Simulation summary

Crystal  Space group  System  Method  Remark  Result  experimental value
Ga4As3Bi  P-43m, no. 215  Sb replacing Bi, site fraction 1/4  HSE06 hybrid DFT  -  calculated max. energy gap near EF 0.401 eV; calculated E_LUMO − E_HOMO 0.401 eV  -
Fe5Pt3Pd2  P4/mmm  -  HSE06 hybrid DFT  -  magnetic moment per atom 1.81 μ_B/atom  -
K2PbMoWO8  R3m, no. 160  -  GAM  -  cell volume per atom 17.8 Å^3/atom  -
Hf2Ta2V3C7  R3m, no. 160  N replacing C (site 5 of 7), 14.3% N substitution  r2SCAN meta-GGA  -  DOS within ~0.4 eV of EF 0.363 states/eV per atom  -
Mg4Au2Ag3  P-3m1, no. 164  neutral Mg antisite on the Ag site (8-fold site), 36 atoms/cell  rMS-RPBEl  -  DOS within ~0.4 eV of EF 0.265 states/eV per atom  -
Cd4ZnSSe4  R3m  (11-20) surface, 6.3 Å film  r2SCAN meta-GGA  -  surface energy γ 0.40 J m⁻²  -
LaY2In  I-4m2, no. 119  -  r2SCAN meta-GGA  -  cell volume per atom 30.1 Å^3/atom  -
BiAsSe3  R3m  sheet, 2 layers  r2SCAN meta-GGA  -  electron affinity 4.97 eV  -
Mg4SeTe3(11-20) surface  R3m, no. 160  8.9-Å-thick slab  GGA-PBEsol  -  surface energy γ 0.36 J m⁻²  -
CaLaAl2Si2  P-3m1, no. 164  Hf replacing Ca, site fraction 1/4  LDA+SOC  -  energy of substitution 0.51 eV  -
orthorhombic YFeO3  Pnma  (100) surface, 5.5 Å film  HSE06 hybrid DFT  doubtful: the run may have ended in a false, metastable or unconverged electronic or spin state  calculated band gap 1.70 eV  YFeO3 (Pnma): band gap 2.6 eV (n-type)
Cr4SbSe8  R-3m, no. 166  -  GGA-PBEsol  -  DOS within ~0.4 eV of EF 0.456 states/eV per atom; spin polarization near EF 87.97 %; maximum local spin moment 3.032 μB  -
Si5C7  Pm, no. 6  neutral vacancy on the C sublattice (site 6 of 7), Si-rich limit, 24-atom supercell  r2SCAN meta-GGA  -  formation energy 2.25 eV  -
RaCaScSbO6  F-43m, no. 216  -  revTPSS  doubtful: the cell and its end members may not have kept one structure  ΔE_mix vs. Fm-3m Ra2ScSbO6 and Fm-3m Ca2ScSbO6 20.14 meV/atom  -
In2Ga3As3Sb2  Cm, no. 8  Te replacing As (site 1 of 3), site fraction 1/9  DFT-LDA  doubtful: it includes the strain energy of another functional's geometry  energy of substitution 0.15 eV  -
PdRhNi2AsP  P4mm, no. 99  -  r2SCAN-L  -  DOS within ~0.4 eV of EF 0.501 states/eV per atom  -
AgGaTe2  I-42d  Zr substituting for Ag, 1 in 8  r2SCAN meta-GGA  -  a-axis lattice constant 6.383 Å; cell length c 12.31 Å; mean dopant-site bond length (CN = 4) 2.829 Å; volume change per atom 2.100 %  -
Sn7Ge6Si3  Pm, no. 6  In replacing Sn (site 1 of 7), site fraction 1/14  r2SCAN meta-GGA  -  energy of substitution 0.14 eV  -
K3Ag2F7  Ccce, no. 68  Zn replacing Ag, site fraction 1/4  r2SCAN meta-GGA  -  DOS within ~0.4 eV of EF 0.234 states/eV per atom  -
CoPdSn2  P-3m1  -  r2SCAN meta-GGA  -  DOS within ~0.2 eV of EF 0.524 states/eV per atom; Fermi-surface average of vF 6.836 10⁵ m/s  -
SrPd2Al(11-20) surface  R-3m, no. 166  8.7-Å-thick slab  optPBE-vdW  -  calculated band gap 0.00 eV  -
RbLiZnO2  C2/m, no. 12  -  HSE06 hybrid DFT  -  calculated direct gap Eg,dir 3.815 eV  -
MgLaCuGa  F-43m, no. 216  In replacing Mg, site fraction 1/8  GAM  -  DOS within ~0.4 eV of EF 0.496 states/eV per atom  -
CaScSe2  P4/mmm  -  MACE-MPA-0 (machine-learned potential)  -  ΔHf -1.74 eV per atom  -
CaYO4(010) surface  Cm, no. 8  5.6-Å-thick slab  HSE06 hybrid DFT  -  vacuum work function 5.17 eV  -
Sr2Sc2Ag2Te3Se3  Amm2, no. 38  -  PET-OMat-S+D3(BJ) (machine-learned potential)  -  ΔHf -1.25 eV per atom  -
Yb2Pd2In  P4/mbm, no. 127  Cd replacing In, site fraction 1/6  PET-OMat-S (machine-learned potential)  doubtful: it relaxed to a cell whose proportions differ from the given one's by over 8%  energy of substitution 0.29 eV  -
BaIr2Sn2(101) surface  I4/mmm, no. 139  4.2-Å-thick slab  r2SCAN meta-GGA  -  surface energy γ 0.89 J m⁻²  -
Y2Pt6P(0001) surface  R-3m, no. 166  22.7-Å-thick slab  PET-OMAD-S (machine-learned potential)  -  surface energy γ 1.07 J m⁻²  -
Fe3SnGe  -  thin (10-11)-oriented layer, approximately 8 Å thick, indexed in the unit cell of the ordered structure  GGA-PBEsol  -  magnetic moment per atom 1.07 μ_B/atom  -
BeHgS2  Pmn21, no. 31  -  vdW-DF3-opt1  -  directionally averaged hole effective mass (harmonic mean) 0.931 m0  -
ThNiPb  F-43m, no. 216  -  r2SCAN meta-GGA  -  a-axis lattice constant 6.626 Å; density 11.37 g/cm^3; average distance from each atom to its closest neighbor 2.869 Å; separation of the closest pair of atoms 2.869 Å  -